DFT results

With DFT (r2SCAN), we obtain for Ti-substituted Pca2₁ HfO2, 6.25% of cation sites ((111) film at 0% biaxial strain, one quasi-random Hf30Ti2O64 cell, single domain, axis 1 the long one and 3 along the polarization as counted from fluorite) (remark: not checked against measurements) an elastic constant C11 of 330 GPa, an elastic constant C22 of 401 GPa, an elastic constant C33 of 397 GPa, an elastic constant C23 of 121 GPa, an elastic constant C13 of 84 GPa and an elastic constant C12 of 118 GPa.